[DFT (r2SCAN)] Al5As3Se3 [Pmm2], at 600 K: size of cubic forces relative to harmonic forces in per cent for classical thermal motion = 23, Γ_4ph as a percentage of Γ_total for heat-carrying phonons = 22, percent of lattice heat conduction due to interband phonon tunneling = 2